Calculated properties

r²SCAN, from the Fermi surface run on La2Al3Sn [Pmm2] finished: mean plasma energy ħω_p = 3.31 eV